Relaxed structures from a DFT study of interstitial Li at the Ga core of the 90° Shockley partial in GaAs (F-43m)

They can include metastable forms and reference structures, such as a clean host or a free molecule. Learned potentials proposed many of the starting structures, and made any amorphous part.

The defect in the dipole's cell (As288Ga288Li, charge +3), relaxed in r2SCAN:
577
Lattice="19.6274 -19.6999 0.0151 21.968 19.6999 -0.0305 0 0 16.0337" pbc="T T T"
As 20.416 -16.823 0.02
Ga 22.695 -15.981 0.02
As 15.675 -13.534 0.015
As 22.608 -13.529 0.015
Ga 17.994 -12.711 0.014
Ga 24.884 -12.666 0.011
As 10.978 -10.259 0.026
As 17.965 -10.251 0.005
As 24.87 -10.226 0.004
Ga 20.282 -9.432 0.004
As 27.196 -6.974 -0.002
Ga 29.503 -6.195 0.014
Ga 8.59 -6.135 0.025
As 8.498 -3.67 0.031
As 29.562 -3.739 0.008
Ga 3.803 -2.869 0.025
Ga 1.095 0.421 0.036
As 35.443 2.824 0.006
As 7.609 2.896 -0.001
Ga 37.753 3.709 -0.007
As 30.599 6.103 0.031
As 16.718 6.204 -0.003
As 23.583 6.168 -0.008
Ga 19.016 7.007 -0.009
Ga 25.914 6.978 -0.001
Ga 32.936 6.95 0.002
As 12.13 9.424 -0.015
As 19.026 9.447 -0.002
As 25.946 9.438 -0.002
Ga 14.429 10.216 0.022
Ga 21.325 10.272 -0.008
Ga 28.271 10.254 0.013
As 21.281 12.724 -0.009
As 28.243 12.721 -0.001
Ga 16.689 13.468 -0.011
Ga 23.583 13.544 -0.009
As 23.47 15.999 -0.016
Ga 18.851 16.801 -0.017
As 3.442 -0.417 0.102
Ga 7.825 0.413 0.056
Ga 30.586 3.618 0.084
As 14.404 12.65 0.066
Ga 31.874 -3.014 0.214
Ga 14.039 0.638 0.184
As 32.432 -0.625 0.726
Ga 11.817 0.629 1.177
As 34.725 -0.617 1.743
As 12.241 -3.575 1.864
As 28.788 -0.472 1.942
Ga 24.344 0.434 1.916
As 10.971 2.938 1.891
Ga 8.681 7.038 1.943
As 16.977 -16.816 2.019
Ga 19.276 -15.981 2.026
As 19.161 -13.53 2.018
As 26.033 -13.495 1.999
Ga 14.466 -12.751 2.02
Ga 21.461 -12.706 2.017
As 14.463 -10.267 2.013
As 21.432 -10.253 2.008
As 28.297 -10.239 1.989
Ga 30.608 -9.495 1.997
Ga 9.814 -9.402 2.033
Ga 16.798 -9.444 2.01
Ga 23.73 -9.423 2.008
As 30.603 -7.073 2.005
As 16.843 -6.975 2.005
As 23.764 -6.972 2.001
As 9.827 -6.905 2.021
Ga 19.179 -6.159 2.001
Ga 26.067 -6.162 1.998
Ga 12.175 -6.069 1.95
As 5.021 -3.671 2.036
As 19.312 -3.697 1.995
As 26.162 -3.708 1.991
Ga 35.106 -3.036 2.008
Ga 21.651 -2.856 1.988
Ga 28.469 -2.928 2.008
Ga 14.684 -2.828 1.958
As 15.249 -0.415 2.008
As 21.993 -0.409 1.955
Ga 17.536 0.426 1.999
Ga 39.275 0.433 1.983
As 4.214 2.889 2.013
As 17.732 2.879 1.987
As 24.64 2.879 1.979
Ga 34.153 3.57 2.01
Ga 20.039 3.713 1.991
Ga 27.014 3.674 1.993
Ga 6.459 3.769 1.973
Ga 13.226 3.837 1.958
As 27.088 6.142 1.998
As 34.098 6.071 1.998
As 13.264 6.248 1.991
As 20.134 6.164 1.995
Ga 29.436 6.94 2.042
Ga 15.575 6.997 1.999
Ga 22.444 6.996 1.997
As 15.58 9.427 2.02
As 29.461 9.429 2.017
As 22.474 9.452 1.998
Ga 17.873 10.248 2.003
Ga 24.789 10.274 2.001
As 17.832 12.692 2.005
As 24.761 12.735 1.998
Ga 20.118 13.527 1.997
Ga 27.078 13.563 2.007
As 20.007 15.979 1.987
Ga 22.285 16.818 1.989
As 21.968 19.275 2.007
Ga 32.89 -6.298 2.112
Ga 7.338 -2.814 2.077
Ga 4.606 0.452 2.092
As 31.706 2.772 2.137
As 32.854 -3.87 2.239
As 7.007 -0.348 2.256
Li 9.518 0.7 2.339
Ga 31.033 0.398 2.452
As 11.755 -0.353 3.612
Ga 11.181 -2.763 3.918
As 38.076 -0.43 3.921
Ga 14.066 0.444 3.937
Ga 27.647 0.409 3.898
Ga 35.69 0.415 3.882
As 14.302 2.892 3.937
Ga 9.834 3.851 3.928
As 9.833 6.266 3.937
As 20.432 -16.821 4.03
Ga 22.712 -15.98 4.038
As 15.671 -13.544 4.02
As 22.607 -13.534 4.023
Ga 17.991 -12.718 4.019
Ga 24.892 -12.706 4.014
As 10.979 -10.267 4.03
As 17.966 -10.259 4.013
As 24.857 -10.264 4.009
Ga 27.149 -9.462 3.997
Ga 13.3 -9.401 4.008
Ga 20.283 -9.438 4.011
As 20.324 -6.98 4.004
As 27.153 -7.033 4.002
As 13.324 -6.907 3.985
Ga 29.464 -6.328 4.009
Ga 15.684 -6.137 4.004
Ga 22.637 -6.149 4.003
Ga 8.671 -6.023 4.032
As 29.458 -3.915 3.997
As 36.237 -3.767 4.032
As 15.793 -3.668 3.996
As 22.759 -3.693 3.994
As 8.702 -3.503 4.037
Ga 3.789 -2.879 4.032
Ga 18.179 -2.867 3.999
Ga 25.075 -2.868 3.992
As 18.588 -0.425 4.011
As 25.346 -0.416 3.965
Ga 1.134 0.427 4.021
Ga 20.924 0.431 3.993
As 28.149 2.831 4.021
As 21.163 2.881 3.992
As 35.413 2.856 3.999
As 7.556 3.013 4.01
Ga 16.606 3.71 3.977
Ga 23.498 3.714 3.989
Ga 37.749 3.699 3.984
As 16.685 6.154 3.999
As 23.599 6.172 3.996
Ga 32.938 6.937 4.011
Ga 12.129 7.037 3.989
Ga 18.991 6.976 3.995
Ga 25.931 6.991 4
As 19.014 9.423 4.002
As 12.125 9.456 4.004
As 25.97 9.461 4.001
Ga 14.438 10.204 4.031
Ga 21.313 10.258 4.002
Ga 28.301 10.295 4.012
As 21.275 12.712 4
As 28.305 12.783 4.004
Ga 16.689 13.485 4.017
Ga 23.576 13.535 4
As 23.46 15.991 3.995
Ga 18.852 16.819 3.983
As 3.469 -0.419 4.063
Ga 30.57 3.611 4.132
As 30.594 6.097 4.074
As 14.422 12.628 4.076
Ga 31.668 -3.042 4.241
Ga 7.965 0.627 4.444
As 31.152 -0.638 4.769
Ga 10.325 0.675 5.312
As 28.849 -0.621 5.757
As 34.777 -0.482 5.928
Ga 39.247 0.422 5.935
As 10.921 2.976 5.907
Ga 13.204 3.759 5.904
As 16.955 -16.824 6.023
Ga 19.263 -15.992 6.031
As 19.153 -13.538 6.027
As 26.033 -13.483 6.035
Ga 14.503 -12.707 6.023
Ga 21.455 -12.715 6.028
As 21.424 -10.261 6.019
As 14.481 -10.238 6.01
As 28.302 -10.241 6
Ga 30.606 -9.475 6.027
Ga 9.815 -9.406 6.034
Ga 16.811 -9.431 6.015
Ga 23.723 -9.436 6.011
As 16.852 -6.969 6.003
As 23.751 -6.988 6.008
As 30.602 -7.049 6.035
As 9.828 -6.909 6.033
Ga 19.186 -6.158 6.008
Ga 26.055 -6.195 6.007
Ga 12.171 -6.073 6.008
As 26.125 -3.751 6.005
As 5.007 -3.701 6.027
As 19.319 -3.699 5.998
As 12.226 -3.572 6.009
Ga 28.425 -3.025 5.982
Ga 7.323 -2.852 6.029
Ga 14.648 -2.876 6.027
Ga 21.658 -2.86 6.001
Ga 35.079 -2.944 6.018
As 15.068 -0.422 5.981
As 21.99 -0.413 6.008
Ga 17.457 0.431 5.991
Ga 24.313 0.445 5.993
As 4.227 2.891 6.03
As 17.701 2.877 5.99
As 24.622 2.888 6.002
Ga 20.031 3.706 5.994
Ga 26.98 3.702 5.998
Ga 34.232 3.687 6.04
Ga 6.475 3.787 6.04
As 34.151 6.15 6.014
As 13.253 6.189 5.98
As 20.125 6.158 6
As 27.077 6.163 6.012
Ga 8.691 7.029 5.964
Ga 15.558 6.977 6
Ga 22.442 6.986 6
As 15.574 9.411 6.032
As 22.47 9.441 6.004
As 29.455 9.449 6.025
Ga 17.871 10.228 6.006
Ga 24.787 10.26 6.005
As 17.84 12.67 6.008
As 24.754 12.719 6.002
Ga 20.118 13.532 6.002
Ga 27.069 13.541 6.004
As 20.007 15.988 5.992
Ga 22.288 16.827 5.997
As 21.977 19.286 5.981
Ga 32.898 -6.287 6.09
Ga 4.477 0.439 6.108
Ga 29.421 6.97 6.05
As 32.866 -3.856 6.171
As 6.776 -0.435 6.23
As 31.906 2.823 6.151
Ga 32.55 0.442 6.46
As 10.44 -0.342 7.709
As 25.51 -0.418 7.931
Ga 27.905 0.421 7.893
Ga 35.929 0.39 7.883
Ga 9.828 3.829 7.914
As 20.426 -16.821 8.037
Ga 22.709 -15.982 8.044
As 15.674 -13.532 8.031
As 22.613 -13.529 8.032
Ga 17.993 -12.71 8.032
Ga 24.888 -12.663 8.027
As 10.977 -10.259 8.042
As 17.964 -10.25 8.025
As 24.871 -10.225 8.018
Ga 13.309 -9.429 8.018
Ga 20.282 -9.433 8.023
Ga 27.173 -9.423 8.005
As 20.322 -6.974 8.017
As 27.198 -6.98 8.012
As 13.348 -6.95 7.994
Ga 15.699 -6.164 8.013
Ga 29.503 -6.195 8.032
Ga 8.607 -6.122 8.04
Ga 22.639 -6.15 8.014
As 36.228 -3.794 8.004
As 15.832 -3.699 8.004
As 22.764 -3.69 8.008
As 29.562 -3.74 8.025
As 8.531 -3.649 8.05
Ga 3.81 -2.867 8.042
Ga 18.197 -2.877 8.005
Ga 25.085 -2.858 8.004
Ga 10.856 -2.799 7.955
As 18.529 -0.428 7.999
As 38.226 -0.437 7.971
Ga 20.864 0.431 7.993
Ga 14.423 0.661 8.004
As 35.442 2.825 8.022
As 7.616 2.901 8.021
As 21.143 2.877 8.002
As 28.186 2.859 7.979
As 14.286 3.035 7.98
Ga 23.481 3.717 8.003
Ga 37.751 3.71 8.01
Ga 16.642 3.756 7.996
As 30.599 6.103 8.048
As 9.83 6.244 7.967
As 16.693 6.186 8.009
As 23.583 6.17 8.01
Ga 12.132 6.996 7.986
Ga 19.002 6.99 8.006
Ga 25.916 6.981 8.017
Ga 32.936 6.95 8.019
As 12.133 9.419 8.002
As 19.017 9.435 8.014
As 25.95 9.443 8.015
Ga 14.43 10.213 8.038
Ga 21.319 10.264 8.008
Ga 28.277 10.262 8.03
As 21.279 12.719 8.007
As 28.255 12.733 8.017
Ga 16.689 13.466 8.005
Ga 23.583 13.542 8.007
As 23.475 15.999 8
Ga 18.849 16.799 7.999
As 3.448 -0.415 8.124
Ga 1.098 0.423 8.053
Ga 8.005 0.448 8.143
Ga 30.587 3.618 8.101
As 14.404 12.648 8.082
Ga 31.873 -3.015 8.231
As 32.431 -0.626 8.742
As 34.724 -0.618 9.759
Ga 11.056 0.675 9.8
As 12.221 -3.608 9.904
Ga 24.335 0.432 9.939
As 16.977 -16.816 10.033
Ga 19.277 -15.98 10.04
As 19.163 -13.53 10.034
As 26.033 -13.49 10.016
Ga 14.466 -12.75 10.037
Ga 21.463 -12.707 10.033
As 14.462 -10.266 10.03
As 21.433 -10.254 10.024
As 28.299 -10.239 10.006
Ga 30.611 -9.498 10.015
Ga 16.796 -9.443 10.031
Ga 23.732 -9.425 10.025
As 30.604 -7.075 10.021
As 16.839 -6.972 10.03
As 23.766 -6.975 10.018
As 9.819 -6.915 10.042
Ga 19.177 -6.159 10.021
Ga 26.07 -6.167 10.014
Ga 12.166 -6.099 9.975
As 19.307 -3.696 10.02
As 26.166 -3.713 10.008
Ga 35.106 -3.036 10.024
Ga 14.641 -2.879 9.975
Ga 21.647 -2.859 10.008
Ga 28.471 -2.93 10.025
As 28.792 -0.474 9.961
As 15.078 -0.424 10.034
As 21.977 -0.411 9.985
Ga 17.454 0.431 10.001
Ga 39.268 0.433 9.994
As 4.231 2.881 10.03
As 17.697 2.877 10.004
As 24.637 2.877 9.996
As 10.892 3.058 9.97
Ga 34.153 3.57 10.027
Ga 20.023 3.708 10.003
Ga 27.013 3.672 10.009
Ga 6.472 3.778 10.006
Ga 13.205 3.8 10.035
As 27.086 6.14 10.015
As 34.098 6.071 10.014
As 13.253 6.221 10.009
As 20.122 6.159 10.011
Ga 8.681 7.039 9.97
Ga 15.565 6.983 10.022
Ga 22.437 6.993 10.013
As 15.574 9.416 10.037
As 22.471 9.449 10.015
As 29.458 9.425 10.034
Ga 17.868 10.239 10.02
Ga 24.788 10.273 10.017
As 17.829 12.685 10.021
As 24.763 12.735 10.014
Ga 20.115 13.523 10.012
Ga 27.08 13.568 10.022
As 20.004 15.975 10.002
Ga 22.283 16.816 10.002
As 21.956 19.272 10.013
Ga 9.811 -9.41 10.051
Ga 32.89 -6.299 10.129
As 5.03 -3.665 10.052
Ga 7.347 -2.794 10.087
Ga 4.655 0.439 10.099
Ga 29.435 6.938 10.058
As 31.707 2.772 10.154
As 32.854 -3.87 10.255
As 7.066 -0.33 10.251
Ga 31.036 0.398 10.47
As 11.737 -0.42 11.849
As 38.076 -0.43 11.937
Ga 27.648 0.408 11.913
Ga 35.691 0.415 11.898
As 20.431 -16.821 12.041
Ga 22.714 -15.984 12.049
As 15.671 -13.544 12.036
As 22.608 -13.537 12.037
Ga 17.991 -12.719 12.035
Ga 24.891 -12.706 12.034
As 10.978 -10.27 12.048
As 17.967 -10.26 12.03
As 24.857 -10.265 12.026
Ga 27.149 -9.463 12.016
Ga 13.3 -9.406 12.029
Ga 20.283 -9.439 12.027
As 20.325 -6.982 12.021
As 27.154 -7.034 12.019
As 13.321 -6.913 12.012
Ga 29.465 -6.329 12.024
Ga 22.638 -6.151 12.019
Ga 15.675 -6.125 12.026
As 29.46 -3.916 12.014
As 36.237 -3.768 12.047
As 22.76 -3.696 12.01
As 15.77 -3.648 12.026
Ga 3.782 -2.876 12.043
Ga 18.158 -2.86 12.014
Ga 25.075 -2.871 12.007
Ga 11.133 -2.842 11.964
As 3.45 -0.419 12.045
As 18.489 -0.41 12.036
As 25.347 -0.42 11.979
Ga 1.124 0.426 12.018
Ga 20.861 0.429 12.001
As 28.148 2.83 12.037
As 14.292 2.9 12.002
As 21.147 2.876 12.003
As 35.413 2.856 12.015
As 7.546 3.013 12.04
Ga 16.604 3.71 12.016
Ga 23.488 3.708 12
Ga 37.749 3.698 11.999
Ga 9.794 3.883 12.035
As 16.68 6.153 12.023
As 23.592 6.167 12.011
As 9.825 6.289 11.979
Ga 32.938 6.935 12.028
Ga 12.13 7.03 12.018
Ga 18.987 6.974 12.017
Ga 25.925 6.987 12.015
As 19.011 9.42 12.02
As 12.128 9.451 12.02
As 25.965 9.456 12.017
Ga 21.311 10.256 12.019
Ga 28.296 10.289 12.03
As 21.272 12.709 12.016
As 28.296 12.775 12.022
Ga 16.689 13.484 12.033
Ga 23.573 13.533 12.015
As 23.457 15.988 12.008
Ga 18.851 16.819 11.998
Ga 8.66 -6.038 12.054
As 8.67 -3.523 12.063
Ga 14.031 0.467 12.058
Ga 30.57 3.609 12.149
As 30.593 6.095 12.091
Ga 14.438 10.202 12.051
As 14.422 12.627 12.092
Ga 31.669 -3.042 12.258
Ga 8.046 0.632 12.356
As 31.154 -0.638 12.787
Ga 10.253 0.638 13.458
As 28.851 -0.621 13.773
As 34.78 -0.481 13.947
As 16.954 -16.825 14.038
Ga 19.261 -15.994 14.043
As 19.153 -13.54 14.042
Ga 14.504 -12.709 14.041
Ga 21.455 -12.716 14.041
As 21.425 -10.263 14.034
As 14.482 -10.24 14.029
As 28.298 -10.233 14.025
Ga 30.605 -9.475 14.043
Ga 16.811 -9.428 14.03
Ga 23.724 -9.437 14.029
As 16.851 -6.964 14.017
As 23.752 -6.989 14.025
Ga 19.184 -6.153 14.02
Ga 26.055 -6.195 14.024
Ga 12.167 -6.08 14.037
As 26.126 -3.751 14.021
As 4.988 -3.708 14.041
As 19.313 -3.695 14.007
As 12.22 -3.582 14.045
Ga 28.426 -3.025 13.998
Ga 21.651 -2.86 14.011
Ga 35.08 -2.944 14.034
As 21.971 -0.412 14.003
Ga 24.299 0.444 13.996
Ga 39.249 0.421 13.95
As 4.21 2.885 14.047
As 17.706 2.871 14.016
As 24.616 2.886 14.014
As 10.932 2.952 13.954
Ga 20.028 3.701 14.01
Ga 26.976 3.7 14.012
Ga 13.218 3.755 14.006
As 34.152 6.149 14.031
As 13.254 6.188 14.007
As 20.125 6.155 14.018
As 27.074 6.16 14.027
Ga 8.681 7.041 14.001
Ga 15.559 6.977 14.031
Ga 22.439 6.983 14.016
As 22.468 9.438 14.021
As 29.452 9.444 14.042
Ga 17.872 10.229 14.025
Ga 24.783 10.256 14.022
As 17.84 12.672 14.025
As 24.747 12.714 14.018
Ga 20.118 13.533 14.018
Ga 27.06 13.535 14.021
As 20.007 15.989 14.008
Ga 22.288 16.827 14.011
As 21.98 19.287 13.991
As 26.027 -13.486 14.055
Ga 9.813 -9.411 14.052
As 30.603 -7.049 14.051
As 9.822 -6.915 14.054
Ga 32.899 -6.287 14.106
Ga 7.29 -2.839 14.053
Ga 14.635 -2.811 14.057
As 6.719 -0.424 14.122
As 14.969 -0.357 14.142
Ga 4.44 0.427 14.093
Ga 17.357 0.429 14.053
Ga 34.233 3.687 14.057
Ga 6.457 3.781 14.057
Ga 29.418 6.967 14.066
As 15.575 9.412 14.051
As 32.868 -3.855 14.188
As 31.907 2.822 14.168
Ga 32.552 0.442 14.478
As 10.162 -0.392 15.734
As 25.505 -0.416 15.937
Ga 27.902 0.421 15.905
Ga 35.934 0.39 15.902
Ga 13.31 -9.429 16.037
Ga 27.168 -9.416 16.026
As 13.353 -6.951 16.015
As 20.322 -6.973 16.029
Ga 15.701 -6.152 16.025
Ga 22.639 -6.148 16.029
As 36.23 -3.792 16.022
As 15.834 -3.691 16.011
As 22.762 -3.688 16.019
Ga 18.196 -2.87 16.017
Ga 25.083 -2.857 16.017
Ga 10.808 -2.801 15.956
As 18.546 -0.425 16.002
As 38.233 -0.435 15.991
Ga 20.868 0.431 15.997
As 21.148 2.877 16.017
As 28.184 2.859 15.994
As 14.382 3.03 16.013
Ga 23.481 3.716 16.018
Ga 9.847 3.806 15.957
Ga 16.67 3.779 16.02
As 9.827 6.229 15.986
Ga 12.126 7.002 16.007
